Simulation summary

In replacing Si (In_Si) in Hf3Si2 (No. 127) (1 in 12) was studied in LDA, where its density of electronic states g(E) within roughly 0.4 eV on either side of the Fermi level equals 0.680 states/eV per atom. A neutral C monovacancy (V_C) (site 3 of 4) in Hf2ZrC3 (No. 164) (36-atom cell) was studied in HISS, where its density of electronic states g(E) within roughly 0.4 eV on either side of the Fermi level equals 0.086 states/eV per atom. Within LDA, Ta replacing Ti (Ta_Ti) (site 2 of 2) in CaTi3Bi4 (No. 69) (1 in 12) is found to have a density of electronic states g(E) within roughly 0.4 eV on either side of the Fermi level of 0.531 states/eV per atom. Ni replacing Pd (Ni_Pd) in Pd6Cu2B (No. 225) (1 in 24) was studied in LDA (remark: doubtful), where its density of electronic states g(E) within roughly 0.4 eV on either side of the Fermi level equals 0.665 states/eV per atom. Within LDA, MgRh2Zn3Si2 (No. 156) is found to have a density of electronic states g(E) within roughly 0.4 eV on either side of the Fermi level of 0.208 states/eV per atom. Pt replacing Cu (Pt_Cu) in Cu3AsS4 (No. 215) (1 in 12) was studied in LDA, where its density of electronic states g(E) within roughly 0.4 eV on either side of the Fermi level equals 0.368 states/eV per atom. corundum-type Ti2O3 was studied in AM05, where its density of electronic states g(E) within roughly 0.4 eV on either side of the Fermi level equals 0.589 states/eV per atom. Within HSE06, a neutral Sr vacancy (14-fold site) in Sr5InGe2 (Fmmm) (32-atom cell) is found to have a density of electronic states g(E) within roughly 0.4 eV on either side of the Fermi level of 0.698 states/eV per atom.